Computed values

* Y-Pd-Pt-Al compound Y2PdPt4Al3 (#115): r²SCAN formation energy -1.1 eV/atom
* Na9Co2O7 (Pca21): r²SCAN+U formation energy -1.4 eV/atom
* yttrium magnesium selenide Y2MgSe4 (#122): r²SCAN formation energy -1.9 eV/atom
* Sc4Si2N (I4/mmm): r²SCAN formation energy -1.1 eV/atom
* Ca-Ag-Al compound Ca6Ag5Al (#71): r²SCAN formation energy -0.3 eV/atom
* titanium tantalum sulfide TiTa4S8 (#194): r²SCAN formation energy -1.4 eV/atom
* La-Pd-Ga compound La2Pd2Ga3 (#12): r²SCAN formation energy -0.8 eV/atom
* hafnium titanium phosphide HfTi3P4 (#156): r²SCAN formation energy -1.3 eV/atom